| compound | symmetry | theory | remark | lowest zone-center optical phonon frequency (negative if imaginary) [1/cm] |
|---|---|---|---|---|
| GaBiO4 | Cmmm | MACE-MPA-0 (machine-learned potential) | - | 116.2 |
| Li2TlCl3 | Immm | PET-OMat-S (machine-learned potential) | - | 28.44 |
| FrKI2 | R-3m | PET-MAD-S 1.6 (machine-learned potential) | - | 32.67 |
| Rh2Ni3 | R-3m | DFT (r2SCAN) | doubtful | 77.71 |
| PdGa3 | Cmcm | DFT (PBEsol) | - | 62.83 |
| LaAuAs | P3m1 | PET-OMAD-S (machine-learned potential) | - | 59.14 |
| Ni4Al | I4/m | EAM (force field) | - | 188.4 |
| SrHOBr | P63mc | DFT (PBEsol) | - | 34.31 |